Computed values

When Pt on C's site in C (space group Fd-3m) (charge -1, 3 unpaired electrons) is calculated with PBEsol (partly with r2SCAN force constants) + T-matrix (remark: not checked against measurements; leaves out scattering by the defect's spin or reorientation; from a small supercell, whose images affect the defect strongly), the resonant frequency of phonon–defect scattering is 4.6 THz. When Cu on C's site in 3C-SiC (space group F-43m) (charge +3, Cu relaxed off the site, like an interstitial beside a vacancy) is calculated with PBEsol (partly with r2SCAN force constants) + T-matrix (remark: not checked against measurements; the defect's scattering is probably a little low; a weak resonance can come from the cell's size; from a small supercell, whose images affect the defect strongly), the resonant frequency of phonon–defect scattering is 3.6 THz. When interstitial C in diamond cubic Si (space group Fd-3m) (charge +1, 1 unpaired electron) is calculated with PBEsol (partly with r2SCAN force constants) + T-matrix (remark: not checked against measurements; leaves out scattering by the defect's spin or reorientation; from a small supercell, whose images affect the defect strongly), the resonant frequency of phonon–defect scattering is 2.2 THz.